DFT results

Task: estimate the DFT-PBEsol result for a S-on-N substitution (S<sub>N</sub>) (site 4 of 5) in Al<sub>3</sub>Ga<sub>3</sub>PN<sub>5</sub> (P1) (S doping level: 20%).
Answer: calculated largest spacing between adjacent energy levels near the Fermi level 1.579 eV and calculated gap between the highest occupied and lowest unoccupied levels 0.000 eV

Task: estimate the PBE+D3 result for the (010) surface of Be<sub>3</sub>ZnO<sub>4</sub> (Amm2) (17.0 Å slab).
Answer: ionization potential 6.46 eV

Task: estimate the DFT-PBEsol result for the (100) surface of WMo3N2 (Imm2) (8.4 Å film).
Answer: mean distance to the closest neighbouring atom 2.061 Å, film thickness (nucleus to nucleus) 6.591 Å and shortest interatomic distance d<sub>min</sub> 1.978 Å

Q: What does DFT-PBE give for EuAgAs (P6<sub>3</sub>/mmc)?
A: The density of states N(E) averaged over approximately E<sub>F</sub> ± 0.4 eV is 0.981 states/eV per atom, the degree of spin polarisation around E<sub>F</sub> is 84.86 % and the maximum spin magnetic moment on a single atom is 6.594 μB.